Simulation summary

Task: estimate the DFT-PBEsol result for SnPt3 (P6_3/mmc, No. 194) (in the unit cell of Ni3Sn) (remark: doubtful).
Answer: density of electronic states g(E) within roughly 0.2 eV on either side of the Fermi level 0.400 states/eV per atom

Task: estimate the PET-OMAD-S (machine-learned potential) result for Al2InSc3N6 (P-3m1, No. 164).
Answer: mean atomic volume 10.4 Å³/atom

Q: What does BEEF-vdW give for AgSrO2 (P4/mmm, No. 123)?
A: The density of electronic states g(E) within roughly 0.2 eV on either side of the Fermi level is 0.173 states/eV per atom, the average Fermi velocity is 7.600 10⁵ m/s, the modulus of rigidity (Hill average) is 43.59 GPa, the polycrystalline Young's modulus (Hill) is 111.9 GPa, the elastic stiffness constant C11 is 222.2 GPa and the elastic stiffness constant C12 is 93.86 GPa.

Task: estimate the DFT (r2SCAN) result for ordered Mg0.75Zn0.25O (Pmmm, No. 47) (+2.4% (001) biaxial strain).
Answer: Tr(κL)/3 at 300 K 13.76 W/(m·K) and direction-averaged lattice contribution to the thermal conductivity at 300 K with every element isotopically pure 14.09 W/(m·K)

Q: What does DFT (r2SCAN) give for InZnLaSr (F-43m, No. 216) (in the unit cell of CaLaZnIn)?
A: The density of electronic states g(E) within roughly 0.2 eV on either side of the Fermi level is 0.605 states/eV per atom, the average Fermi velocity is 3.516 10⁵ m/s, the unscreened plasma energy averaged over polarisation directions is 2.723 eV and the product of resistivity and electron mean free path, averaged over directions is 29.88 10⁻¹⁶ Ω m².

Q: What does r²SCAN+D3(BJ) give for LaNa2RbI6 (R3, No. 146)?
A: The orientationally averaged electronic relative permittivity εr,∞ is 3.206, the zero-frequency electronic refractive index (directional average) is 1.791 and the optical anisotropy Δn (ne − no) is -0.002.

Task: estimate the hybrid DFT (HSE06) result for Ge4SSeTe2 (R3m) (at 6 GPa).
Answer: calculated smallest direct gap 0.470 eV

Task: estimate the DFT-PBEsol result for Al2CuAgS4 (I-42m, No. 121).
Answer: calculated smallest direct gap 1.299 eV

Q: What does PET-MAD-S 1.6 (machine-learned potential) give for BaAsF (Cmcm, No. 63) (-1% (001) biaxial strain) (remark: without LO-TO splitting)?
A: The top zone-centre optical mode is 251 1/cm.

Task: estimate the HSE06+D3 result for HRhS2 (Pmn2_1, No. 31) (+2% (010) biaxial strain) (remark: doubtful: the k-points may have missed a band edge, or a crossing of bands).
Answer: calculated bandgap 1.48 eV

Q: What does vdW-DF give for Mg2NbPd3 (P4/mmm) (+2% biaxial strain in the (100) plane, other dimensions held) (remark: doubtful)?
A: The strain energy is 10.07 meV atom⁻¹.

Task: estimate the DFT (r2SCAN) result for NaK3Cs2H4Cl2 (C2, No. 5).
Answer: electron effective mass m* 0.61 m0